{"compound": "orthorhombic FeGeSi", "space_group": "Fmmm", "system": "biaxially strained by +3% in the (001) plane", "method": "revPBE", "net magnetic moment μ [Bohr magnetons per atom]": 0.00}
{"compound": "monoclinic ZrTiSiGe", "space_group": "Pm", "system": "[010] axis strained uniaxially by +1.6%", "method": "SevenNet-l3i5 (machine-learned potential)", "atomic volume [Å3/atom]": 17.2}
{"compound": "orthorhombic Ru₁₁Rh", "space_group": "Pmm2", "method": "SevenNet-0 (machine-learned potential)", "E_form [eV per atom]": 0.00}
{"compound": "monoclinic Nb₃WO₈", "space_group": "C2/m", "system": "biaxially strained by -0.75% in the (001) plane", "method": "WC", "density of states N(E) averaged over approximately EF ± 0.4 eV [states/eV per atom]": 0.437}